First-principles data

According to r2SCANh, inverse spinel diiron nickel tetraoxide (Imma, no. 74) has a r2SCANh band gap of 1.97 eV and a r²SCANh direct–fundamental gap difference of 0.32 eV.
According to r2SCANh, NiSi64 (R-3m, no. 166) has a r2SCANh band gap of 0.95 eV.